Calculated properties

At the r²SCAN level, neutral Pt_Pd (site 3 of 5) in Bi3 Pd12 Pt1 (P4/mmm, #123) (supercell size: 32 atoms, reference: pure elements) shows an E_f of 0.33 eV. According to r2SCAN+rVV10, Hf1 Pt1 Se6 Zr1 (P3m1, #156) has a unit-cell parameter a of 3.745 Å and a cell parameter along the c axis of 17.87 Å. At the GGA-PBEsol level, Mg_Bi in Ba2 Bi1 Nb1 O6 (C2/c, #15) (site fraction 1/4) shows a substitution energy E_sub of -2.71 eV. At the r²SCAN level, a film with its surfaces parallel to the (111) planes of Cs2 I6 Th1 (thickness ≈ 14 Å, indices referred to the ordered cell, Br substituted for the outermost I) shows a VBM depth below vacuum of 5.98 eV. At the GGA-PBEsol level, Si2GeN4 (P21/m) shows a calculated direct band gap of 3.775 eV. At the r2SCAN+SOC level, Al3 Cu1 Y2 (Cm, #8) shows an electronic DOS in a window of about ±0.2 eV centered on the Fermi energy of 0.603 states/eV per atom. At the r²SCAN level, a neutral Al vacancy in Ti2AgAl3 (R-3m) (24-atom cell) shows an electronic DOS in a window of about ±0.4 eV centered on the Fermi energy of 0.536 states/eV per atom and a spin polarization around the Fermi energy of -19.69 %. According to HSE, the (110) surface of RhZnSn (F-43m) (4.3 Å film) (remark: doubtful) has an electronic DOS in a window of about ±0.2 eV centered on the Fermi energy of 0.268 states/eV per atom. According to r²SCAN, the Hf2 Ni1 Pt1 Si2(11-20) surface (R3m, #160) (10.4-Å-thick slab) has a surface energy σ of 2.31 J/m^2. At the HSE level, Sr2YAgSe4 (P2/m) shows a Sr–neighbour distance averaged over the 6 closest atoms of 3.094 Å. At the revPBE0 level, Ba2Sr2CuAgSb2 (P-4m2) shows a median photon energy hν for optical transitions of 1.937 eV. According to GGA-PBEsol, Nb2 Si2 Ta1 (P4/mbm, #127) has a compression modulus of 213 GPa.